{"compound": "(100) facet of TiN, N/Ti-terminated, with adsorbed CH", "system": "slab cell with a surface area of 1.07 nm²", "method": "optB88-vdW//rev-vdW-DF2", "remark": "not checked against measurements", "mean reaction energy per adsorbate for forming the adlayer from CH4(g) and H2(g), at 0.9 nm⁻² [eV]": 2.41, "mean reaction energy per adsorbate for forming the adlayer from CH4(g) and H2(g), at 3.7 nm⁻² [eV]": 2.39, "mean reaction energy per adsorbate for forming the adlayer from CH4(g) and H2(g), at 5.6 nm⁻² [eV]": 2.39, "mean reaction energy per adsorbate for forming the adlayer from CH4(g) and H2(g), at 7.5 nm⁻² [eV]": 2.40, "mean reaction energy per adsorbate for forming the adlayer from CH4(g) and H2(g), at 9.3 nm⁻² [eV]": 2.45, "mean reaction energy per adsorbate for forming the adlayer from CH4(g) and H2(g), at 11.2 nm⁻² [eV]": 2.48}
{"compound": "zinc-blende GaP", "space_group": "F-43m", "system": "interstitial Ni", "method": "G0W0@r²SCAN + r²SCAN relaxation energies", "remark": "a lower state may be missing; less sure for a partly filled d or f shell; not converged with the cell's size; not checked against measurements", "(0/1+) CTL above the VBM [eV]": 0.59}